a regular In-O bond near the interface of amorphous Al2O3 on amorphous InGaZnO4, 2.0 Å into the amorphous InGaZnO4 from interface 1, total charge 0, reaction: In-O + NH3 → In-NH2 + H-O | HISS (remark: one path at one site in one model; the bonds that change differ from those named; an end point may not be fully relaxed; more than one step, with one saddle converged; not checked against measurements) | transition-state energy, E_TS, with the bare neutral site and NH3 in the gas phase as the energy zero: 1.13 eV